First-principles data

Crystal	System	Method	Remark	Percolation barrier for migration, referenced to the deepest site, charge +1 [eV]
H_i defect in amorphous In-Ga-Zn oxide, cation ratio In:Ga:Zn = 1:3:6	154-atom supercell, sample 1	r2SCAN	a learned potential made the glass; the activation energy is too high, to judge by measurements	1.18
H_i defect in amorphous Sn-Zn oxide, cation ratio Sn:Zn = 1:2	154-atom supercell, sample 6	HISS	a learned potential made the glass; the activation energy is too high, to judge by measurements on In-Ga-Zn oxides	1.35